SrCaO2 in P4/mmm, at 2 GPa by rigid-ion Morse (force field) => volume 15 Å³ per atom
rhombohedral La₃Au₃Bi₂SbH₃ in R3 by rMS-RPBEl => formation energy -0.7 eV per atom
anti-ThCr2Si2-type Gd₂BiO₂ by DFT (r2SCAN) => lowest optical phonon at the zone centre (negative if imaginary) 54.99 cm⁻¹
hexagonal RuGa₂Al₆ in P-62m by DFT-LDA => density of states within about 0.2 eV of the Fermi level 0.276 states/eV per atom